Computed values

| Compound | Symmetry | Method | Average DOS within approximately ±0.2 eV of the Fermi level [states/eV per atom] | Mean magnitude of the group velocity on the Fermi surface [10⁵ m/s] |
|---|---|---|---|---|
| Pt$_{3}$Ru | Cmmm | vdW-DF2 | 1.877 | 2.673 |